- ordered Sr2Mg0.5Zn0.5Sb1.5As0.5 in Cm: M06-SX computed band gap 1.28 eV
- Bi2S2Te in R-3m: HISS+SOC computed band gap 0.64 eV
- Ti2MnIn(110) surface in P4/mmm, film thickness 6.4 Å: HSE06 work function 4.67 eV
- LuZnSn2 in P4/nmm: r2SCAN+SOC volume 22.2 Å³ per atom
- tetragonal Pt3Al in P4/mbm, aluminum-site rhodium (Rh_Al), substituted fraction x = 1/8: HSE06 density of states within about 0.4 eV of the Fermi level 0.609 states/eV per atom
- ScIr2Ga4 in R-3m, (0001) surface, 13.8 Å film: PET-MAD-S 1.6 (machine-learned potential) surface energy 1.51 J/m²
- ordered YGa0.2Al0.8(110) surface in P4/mmm, film thickness 5.0 Å: HSE06 density of states within about 0.2 eV of the Fermi level 0.588 states/eV per atom
- PdGa in P213: HSE06 density of states within about 0.2 eV of the Fermi level 0.226 states/eV per atom